DFT results

| Crystal | Symmetry | System | Method | Remark | Result |
|---|---|---|---|---|---|
| dissociation of adsorbed CoCl2 into adsorbed CoCl and Cl on Al/Co-terminated CoAl(110) at a preadsorbed Co coverage of 17.6 nm⁻² | - | slab cell with a surface area of 0.91 nm² | r²SCAN+rVV10//rev-vdW-DF2 | this method puts whole depositions too far uphill; the energy of spin polarization is rev-vdW-DF2's; it may split as it lands; an adsorbed state may be short-lived; the slab's lower magnetic state isn't used; may be off by tenths of an eV, from the treatment of spin | reaction energy with each species adsorbed separately -0.35 eV |
| gadolinium- and silicon-doped Pca2_1 Hf0.5Zr0.5O2 with the two dopants on 12.5% and 6.25% of the cation sites respectively and 3.12% of the O sites vacant for charge compensation | - | stress-free, one Hf13Zr13Gd4Si2O62 SQS, monodomain, 1 = long axis, 3 = polarization direction with fluorite as the nonpolar reference | DFT-PBEsol | not checked against measurements; a more distorted form of the stress-free polar phase is lower | d33 piezoelectric coefficient -2.5 pm/V; d31 piezoelectric coefficient -1.6 pm/V; d32 piezoelectric coefficient -1.6 pm/V; d15 piezoelectric coefficient 0.3 pm/V; d24 piezoelectric coefficient 10.6 pm/V; d33,f of a substrate-clamped film along the c axis -3.53 pm/V |
| Nb2O5 glass | - | reaction Nb-O + H2 → Nb-H + H-O of one molecule with one Nb-O bond, at one typical 2 Å bond of the attacked NbO6 unit, leaving O shared by 2 Nb with a bond angle of 163°, molecule adjacent prior to reaction | r²SCAN+rVV10 | a learned potential made the glass | distance between the attacked Nb and the leaving O 2.01 Å; interatomic distance from the attacked Nb center to the attacking H of the reacting molecule 3.67 Å; distance between the molecule's attacking and transferred hydrogen atoms 0.74 Å; distance between the leaving-group oxygen and the transferring hydrogen 2.40 Å |
| non-crystalline Ga-Zn oxide of metal composition Ga:Zn = 5:1 | - | O atom (bonded to 3 Ga; 2.47 Å from the defect) at an O vacancy with two H 2.7 and 4.2 Å away (charge +2; as one H on metal and a hydroxyl; the missing O was bonded to 3 Ga; the metals nearest to the vacant site are Ga at 2.0 Å, Ga at 2.1 Å, Ga at 2.4 Å, Ga at 2.8 Å and Ga at 3.4 Å) | HSE06 on r²SCAN geometries | such values missed their lab check; a learned potential made the glass | oxygen-17 quadrupolar coupling C_Q 5.72 MHz |
| silicon carbide (SiC) | F-43m | Na_i at the 90° Si-core Shockley partial, Burgers vector 1/6⟨112⟩, line along ⟨110⟩, glide plane (111), core structure: glide set, with the double-period reconstruction, one defect per 12.3 Å of line | DFT-r2SCAN | - | nearest-neighbour distance of Na in the bulk, charge state +1 1.99 Å; Löwdin charge of Na in the bulk, charge state +1 0.80 e |
| bare AlN(10-10) | - | F atom (bonded to Al of the surface) of reacted F2 (split into 2 × F (on Al)), coverage 1.08 per nm² | PBEsol ΔSCF on r²SCAN+rVV10 geometries | its lab check passed, but had no case like this; other products may be lower | F 1s BE (vs. E_vac of the adsorbate-free surface, one-point calibration to experiment) 689.25 eV |
| the aqueous cleavage of the Ge-O bond of Ge(SiH3)3-OH (a cluster model of SiGe) by acid hydrolysis with H3O⁺ | - | 3 further explicit waters, etchant at 1 mol/L, associative path | r²SCAN-D4/SMD//B3LYP-D4 | this method missed its lab check | maximum Gibbs energy rise from the reactants or any minimum to a later transition state at 25 °C 34.9 kJ/mol; log10 of the per-bond transition state theory rate in s⁻¹ at 25 °C in 1 M etchant 6.7 |
| Ni(CH2CHCH2)2(ads) → Ni(CH2CHCH2)(CH2CCH2)(ads) + H(ads) on NiSi2(111) (Si termination, Ni precoverage 15.6 nm⁻²) | - | slab cell with a surface area of 1.15 nm² | rev-vdW-DF2 | this method missed its lab check on clean surfaces' barriers; an adsorbed state may be short-lived | forward activation barrier from the adsorbed reactant 0.87 eV |